Computed values

Q: What does rVV10 give for SnVS2Se2 (P-3m1)?
A: The C13 is 18.63 GPa, the C33 is 37.91 GPa, the C44 is 11.26 GPa, the largest local spin magnetic moment μ_spin is 1.211 μ_B and the ν (Hill average) is 0.279.

Q: What does DFT-r2SCAN give for AlGa3As2Sb2 (P3m1) (-1% biaxial strain in the (11-20) plane)?
A: The lowest optical phonon frequency at Γ (imaginary shown as negative) is 38.47 cm^-1.

Q: What does DFT-r2SCAN give for Mg2Na2PSb (P4mm)?
A: The calculated minimum direct band gap is 1.355 eV.

Q: What does r²SCAN-L give for intermetallic HfIr (P4/mmm)?
A: The electronic DOS in a window of about ±0.2 eV centered on the Fermi energy is 0.767 states/eV per atom and the ⟨v_F⟩ is 4.779 10⁵ m/s.

Q: What does DFT-r2SCAN give for the gallium aluminum indium nitride Ga2AlIn2N5 (R3m)?
A: The cell volume per atom is 12.8 Å³/atom.

Q: What does DFT-PBEsol give for intermetallic ZrRh (Pnma)?
A: The electronic DOS in a window of about ±0.2 eV centered on the Fermi energy is 0.544 states/eV per atom.

Q: What does PET-MAD-S 1.6 (machine-learned potential) give for Al2GaInN3P (Pm)?
A: The cell volume per atom is 13.8 Å³/atom.

Task: estimate the r²SCAN+D3(BJ)-ATM result for Ca2SnS4 (Pbam).
Answer: cell volume per atom 22.5 Å³/atom

Task: estimate the DFT-PBEsol result for intermetallic NbTi2Mo3 (Amm2).
Answer: cell volume per atom 15.7 Å³/atom

Task: estimate the DFT-r2SCAN result for HfMn3P2 (I4mm) (on the lattice of HfTi3P2).
Answer: lowest optical phonon frequency at Γ (imaginary shown as negative) 106.4 cm^-1

Task: estimate the DFT-PBEsol result for Ir3CoSb4TeSe3 (R3).
Answer: C33 221.6 GPa, C44 92.10 GPa, frequency of the highest optical mode at Γ in the computed cell 244.1 cm^-1, ΔE_mix vs. R3 Ir4Sb4TeSe3 and R3 Co4Sb4TeSe3 21.73 meV per atom, ν (Hill average) 0.250 and polycrystalline P-wave velocity 4.852 km s⁻¹

Task: estimate the HSE03 result for Au2Ni4MnMgN2 (I4/mmm) (-2% biaxial strain in the (100) plane) (remark: not the ground state; doubtful).
Answer: cell volume per atom 11.8 Å³/atom

Task: estimate the DFT-PBEsol result for Sr2SeH2 (I4/mmm).
Answer: electron effective mass 0.40 m_e

Q: What does DFT-PBEsol give for the indium aluminum gallium nitride In4AlGaN6 (Pm) (+2% uniaxial strain along [100])?
A: The lowest optical phonon frequency at Γ (imaginary shown as negative) is 75.52 cm^-1.

Q: What does DFT-PBEsol give for ReSn4 (I4/mmm)?
A: The polycrystalline transverse sound velocity is 2.099 km s⁻¹ and the Θ_D (elastic) is 239.9 K.

Task: estimate the optB88-vdW result for the cesium zinc thallium fluoride CsZnTlF4 (I4mm) (+3% uniaxial strain along [001], other dimensions held).
Answer: strain-induced change in total energy 2.402 meV per atom and σ (uniaxial, tension positive) 1.352 GPa

Task: estimate the DFT-r2SCAN result for BiAuOTe (Cmme) (at 3 GPa).
Answer: cell volume per atom 21.1 Å³/atom

Task: estimate the DFT-PBEsol result for Hf2ZrAg (P4/mmm).
Answer: E_form -0.06 eV atom⁻¹

Task: estimate the DFT-HSE06 result for K2GaBiO4 (P2/m).
Answer: cell volume per atom 14.9 Å³/atom

Q: What does DFT-HSE06 give for the mercury zinc sulfide HgZn3S4 (Cm) (at 0.5 GPa)?
A: The lowest optical phonon frequency at Γ (imaginary shown as negative) is 36.51 cm^-1.

Q: What does DFT-HSE06 give for SnCd3S2Te2 (P3m1) (at 6 GPa)?
A: The calculated minimum direct band gap is 1.045 eV.

Q: What does DFT-r2SCAN give for Zn2SrTeO6 (R-3)?
A: The static dielectric constant ε_0 is 10.9.

Task: estimate the DFT-PBEsol result for Sc2In2AlN5 (R-3m) (at 1.5 GPa).
Answer: cell volume per atom 11.1 Å³/atom

Task: estimate the vdW-DF3-opt1 result for Au4Cs4Se2TeS (Imm2).
Answer: E_form -0.76 eV atom⁻¹